DFT results

Calculations on Hg at the Mg position in MgO (charge +1, spin 1/2, about D4h symmetry, nucleus: Mg with 6 O at 1.99 to 2.12 Å, 4.28 Å from the atom with the most spin, mean of 2 alike) with r²SCAN on HSE06 geometries yield a ²⁵Mg NQCC of -6.78 MHz and a spin-up minus spin-down electron count in the atom's Voronoi cell of -0.001 electrons.